compound  space group  theory  result
strontium nickel phosphide (SrNi2P3)  P2_1/c  r2SCAN shifted to the HSE06 gap  RI at 589 nm (21° from the c axis) 2.32; refractive index at 589 nm in a direction 38° from the a axis 3.08; nb(589 nm) 3.34
cesium thallium zinc chloride (CsTlZn2Cl6)  C2/c  r2SCAN+rVV10  nearest-neighbour Zn–Cl distance 2.21 Å; nearest-neighbour Tl–Cl distance 3.10 Å; nearest-neighbour Cs–Cl distance 3.51 Å
copper zinc oxide (Cu5ZnO8)  F-43m  r2SCAN shifted to the HSE06 gap  direct-transition absorption coefficient α(589 nm) 0.00 per μm; ideal solar cell efficiency η (thickness L = 0.5 μm, direct absorption) 15.7 %
Zn2Si2SbAs3  C2  r2SCAN  modulus of rigidity (G) 44.3 GPa; elastic modulus 110 GPa; Poisson's ratio ν 0.24; ρ_calc 4.84 g/cm^3; bulk modulus −V(∂P/∂V) 70.8 GPa; AU 0.49
Sr3AlAs3  Pnma  r2SCAN+rVV10  average electron effective mass 0.37 m₀
barium aluminum ruthenium oxide (Ba2AlRuO6)  R-3m  r2SCAN  average ruthenium spin moment with its induced spin polarisation included 2.82 μB
Ti-Ni-Rh compound Ti4NiRh  P4/mmm  r2SCAN  ρ × λ (worst axis) 21.8 ×10⁻¹⁶ Ω m²
V-Cr-Fe compound VCrFe6  Pm-3  r2SCAN  occupation n_3d per V atom 4.0; DOS-weighted average of E − EF over occupied V 3d states -2.11 eV; occupation n_3d per Cr atom 5.1; DOS-weighted average of E − EF over occupied Cr 3d states -2.64 eV; occupation n_3d per Fe atom 6.7; DOS-weighted average of E − EF over occupied Fe 3d states -2.73 eV
Sr3Ca5Mn7FeO24  Cm  r2SCAN+U  average volume of strontium atoms by Bader partitioning 14.4 Å³; average volume of calcium atoms by Bader partitioning 11.2 Å³; average volume of manganese atoms by Bader partitioning 6.5 Å³; average volume of iron atoms by Bader partitioning 6.5 Å³; average volume of oxygen atoms by Bader partitioning 11.5 Å³
Eu-Rh-In compound EuRhIn  Pnma  r2SCAN+U  average europium spin moment with its induced spin polarisation included 7.12 μB
Cs2TcI5Br  I4mm  r2SCAN+rVV10  effective hole mass parallel to the ab plane 0.62 m₀; hole effective mass along c 21 m₀
Sr-Zn-In compound Sr3Zn2In3  Cmcm  r2SCAN  average Bader charge of Sr 1.32 e; average Bader charge of Zn -0.60 e; average Bader charge of In -0.91 e